- antiparallel 2L SnS2 at the AbC AcB → AbC BaC sliding midpoint, site order bottom to top, uppercase = anion, symmetric double-gate doping, Tel = 300 K, fixed ions: LDA (remark: not checked against measurements) electronic free energy relative to AbC AcB stacking with 3×10¹³ electrons per cm² 19.21 meV per unit cell
- antiparallel 2L HfS2 at the AbC AcB → AbC BaC sliding midpoint, site order bottom to top, uppercase = anion, symmetric double-gate doping, Tel = 300 K, fixed ions: rev-vdW-DF2 with spin-orbit coupling (remark: not checked against measurements) electronic free energy relative to AbC AcB stacking with 3×10¹³ electrons per cm² 11.59 meV per unit cell
- antiparallel 2L SnSe2 at the AbC AcB → AbC BaC sliding midpoint, site order bottom to top, uppercase = anion, symmetric double-gate doping, Tel = 300 K, fixed ions: r²SCAN+rVV10 (remark: not checked against measurements) electronic free energy relative to AbC AcB stacking with 3×10¹³ electrons per cm² 17.28 meV per unit cell